With PBEsol, we obtain for tetragonal Ru₃Co₃Pt₂Ni₂ (space group P4mm) a mass density of 13.46 g/cm^3, a ⟨dNN⟩ of 2.554 Å, an a of 2.608 Å, a lattice parameter c of 17.90 Å and a mean distance between the ruthenium site and the 8 closest atoms of 2.541 Å.

Calculations on monoclinic ordered Al₁.₅Ga₀.₅S₂Te (space group Cm) with r²SCAN yield a mass density of 3.439 g/cm^3, a ⟨dNN⟩ of 2.323 Å, an a of 13.21 Å, a lattice constant b of 3.840 Å, a lattice parameter c of 11.34 Å and a β (conventional cell) of 116.3 deg.

With r²SCAN, we obtain for Na2SnTe3 (space group Cmc21) a mass density of 3.856 g/cm^3, a ⟨dNN⟩ of 2.867 Å, an a of 15.46 Å, a lattice constant b of 8.969 Å, a lattice parameter c of 6.801 Å and a mean distance between the sodium site and the 4 closest atoms of 3.185 Å.

Calculations on tetragonal Nb₅Se₄ (space group I4/m) with r²SCAN yield a mass density of 7.595 g/cm^3, a ⟨dNN⟩ of 2.641 Å, an a of 9.940 Å, a lattice parameter c of 3.454 Å and an avg. 1NN shell distance (Nb site) of 2.970 Å. Experimentally, it has a = 9.871, c = 3.453 Å (Ti5Te4 type).

Calculations on orthorhombic HfMoTa₂Si₄ (space group Pmmm) with r²SCAN yield a mass density of 9.913 g/cm^3, a ⟨dNN⟩ of 2.572 Å, an a of 3.554 Å, a lattice constant b of 4.691 Å, a lattice parameter c of 7.522 Å and a mean distance between the tantalum site and the 14 closest atoms of 2.947 Å.

Calculations on FeAs (space group I41md) with r²SCAN yield a mass density of 7.334 g/cm^3, a ⟨dNN⟩ of 2.478 Å, an a of 3.249 Å, a lattice parameter c of 11.22 Å and a mean distance between the iron site and the 6 closest atoms of 2.479 Å. When FeAs (Pnma) is measured, the density is 7.83 g/cm³ (298 K).

With HSE06, we obtain for monoclinic MgVF₆ (space group C2/m) (C2/m configuration, 56% heteroatomic pairs) a mass density of 2.781 g/cm^3, a ⟨dNN⟩ of 1.815 Å, an a of 17.80 Å, a lattice constant b of 5.445 Å, a lattice parameter c of 7.769 Å and a β (conventional cell) of 115.8 deg.

With PBEsol, we obtain for Cu3TlS6 (space group Cmmm) a mass density of 5.367 g/cm^3, a ⟨dNN⟩ of 2.340 Å, a lattice parameter c of 3.757 Å and a mean distance between the thallium site and the 8 closest atoms of 2.849 Å.

With r²SCAN, we obtain for orthorhombic KMn₂Cl₇ (space group Cmmm) (remark: not the ground state) a mass density of 2.463 g/cm^3, a ⟨dNN⟩ of 2.393 Å, an a of 7.704 Å, a lattice constant b of 17.28 Å, a lattice parameter c of 4.022 Å and an avg. 1NN shell distance (Cl site) of 2.308 Å.

With r²SCAN, we obtain for Y3PbC (space group Pm-3m) (-0.8% biaxial strain in the (110) plane) a mass density of 6.907 g/cm^3, a ⟨dNN⟩ of 2.642 Å, a minimum first-shell distance around Y of 2.434 Å, a d_max from Y to its first coordination shell of 2.449 Å and a perpendicular strain ε⊥ along the (110) normal of 0.406 %.

With r²SCAN, we obtain for rhombohedral ordered Sb₁.₅P₃As₀.₅Ga₂ (space group R3m) a mass density of 4.185 g/cm^3, a ⟨dNN⟩ of 2.441 Å, an a of 3.853 Å, a lattice parameter c of 83.78 Å and a mean distance between the antimony site and the 4 closest atoms of 2.879 Å.

Calculations on monoclinic Ir₃Si₄ (space group C2/m) with r²SCAN yield a mass density of 10.61 g/cm^3, a ⟨dNN⟩ of 2.415 Å, an a of 11.83 Å, a lattice constant b of 3.683 Å, a lattice parameter c of 4.951 Å and a β (conventional cell) of 92.23 deg. In experiments on Ir3Si4 (Rh3Si4 type, Pnma), the density is 11.36 g/cm³ (powder, X-ray density).

Calculations on trigonal V₂C (space group P-3m1) with r²SCAN (remark: doubtful) yield a mass density of 5.848 g/cm^3. In the lab, V2C (P-3m1) shows a density of 5.75 g/cm³ (Mo2C type, x-ray).

With r²SCAN, we obtain for hexagonal ZrCu₂Sb (space group P6₃/mmc) a mass density of 8.234 g/cm^3, a ⟨dNN⟩ of 2.602 Å, an a of 4.362 Å, a lattice parameter c of 8.325 Å and a mean distance between the copper site and the 11 closest atoms of 2.807 Å.

Calculations on Cu2ZnTiS2Se2 (space group Fmm2) with r²SCAN yield a mass density of 4.726 g/cm^3, a ⟨dNN⟩ of 2.320 Å, an a of 7.745 Å, a lattice constant b of 7.768 Å, a lattice parameter c of 10.80 Å and a mean distance between the titanium site and the 4 closest atoms of 2.359 Å.

With r²SCAN, we obtain for triclinic Cd₂SnPbP₃Bi (space group P1) a mass density of 6.117 g/cm^3, a ⟨dNN⟩ of 2.606 Å, an a of 6.093 Å, a lattice constant b of 6.228 Å, a lattice parameter c of 7.470 Å and a mean distance between the bismuth site and the 4 closest atoms of 2.891 Å.